DFT results

1. C6H2KN3O7 (P21/m): r²SCAN+rVV10 elastic stiffness constant C11 26.5 GPa, elastic stiffness constant C12 18.3 GPa, elastic stiffness constant C13 23.4 GPa, elastic stiffness constant C22 66.9 GPa, elastic stiffness constant C23 10.6 GPa, elastic stiffness constant C33 32.6 GPa
2. Y3SbO7 (P-1): r²SCAN elastic stiffness constant C24 5.3 GPa, elastic stiffness constant C25 -0.4 GPa, elastic stiffness constant C26 16.4 GPa, elastic stiffness constant C34 14.1 GPa, elastic stiffness constant C35 -11.7 GPa, elastic stiffness constant C36 9.4 GPa
3. Ba6PtO5 (C2/m): r²SCAN elastic stiffness constant C44 28.8 GPa, elastic stiffness constant C55 34.3 GPa, elastic stiffness constant C66 22.1 GPa, elastic stiffness constant C15 -3.6 GPa, elastic stiffness constant C25 2.1 GPa, elastic stiffness constant C35 -0.9 GPa
4. EuC6 (P63/mmc): r²SCAN elastic stiffness constant C11 718 GPa, elastic stiffness constant C12 85.9 GPa, elastic stiffness constant C13 36.8 GPa, elastic stiffness constant C33 131 GPa, elastic stiffness constant C44 24.5 GPa
5. Pd5RuSc6 (Cmmm): r²SCAN elastic stiffness constant C44 47.6 GPa, elastic stiffness constant C55 46.9 GPa, elastic stiffness constant C66 27.6 GPa
6. Pb2(PO4)I (P21/c): r²SCAN elastic stiffness constant C44 31.8 GPa, elastic stiffness constant C55 16.5 GPa, elastic stiffness constant C66 12.3 GPa, elastic stiffness constant C15 3.1 GPa, elastic stiffness constant C25 5.2 GPa, elastic stiffness constant C35 -2.8 GPa
7. TiSbS4 (P2/m): r²SCAN+rVV10 elastic stiffness constant C44 8.3 GPa, elastic stiffness constant C55 11.1 GPa, elastic stiffness constant C66 53.8 GPa, elastic stiffness constant C15 2.9 GPa, elastic stiffness constant C25 -3.3 GPa, elastic stiffness constant C35 0.0 GPa
8. Cs2Li3GaO4 (Ibam): r²SCAN elastic stiffness constant C44 12.5 GPa, elastic stiffness constant C55 13.9 GPa, elastic stiffness constant C66 51.0 GPa
9. AlF3 (P4/mbm): r²SCAN elastic stiffness constant C11 228 GPa, elastic stiffness constant C12 82.0 GPa, elastic stiffness constant C13 35.9 GPa, elastic stiffness constant C33 316 GPa, elastic stiffness constant C44 54.0 GPa, elastic stiffness constant C66 89.4 GPa
10. Ga5Zn36Ni8 (P-43m): r²SCAN elastic stiffness constant C11 225 GPa, elastic stiffness constant C12 59.3 GPa, elastic stiffness constant C44 56.3 GPa
11. ZnSiF6 (P-31c): r²SCAN elastic stiffness constant C11 88.8 GPa, elastic stiffness constant C12 18.8 GPa, elastic stiffness constant C13 29.6 GPa, elastic stiffness constant C33 144 GPa, elastic stiffness constant C44 47.1 GPa, elastic stiffness constant C15 -11.7 GPa
12. Cr3Rh4Ge (I4/mmm): r²SCAN elastic stiffness constant C11 278 GPa, elastic stiffness constant C12 139 GPa, elastic stiffness constant C13 167 GPa, elastic stiffness constant C33 280 GPa, elastic stiffness constant C44 135 GPa, elastic stiffness constant C66 145 GPa